DFT results

Formula  Space group  Method  Calculated E_gap [eV]
Hg2Mo2O7  P-1  r2SCAN meta-GGA  2.4
Sr2Sn3O8  P6_3mc  HSE06 hybrid DFT  3.6
LiAl2Te3I  Cm  G0W0 with spin-orbit coupling  3.3
AgZn2GaS4  I-42m  DD-RSH-CAM with spin-orbit coupling  3.3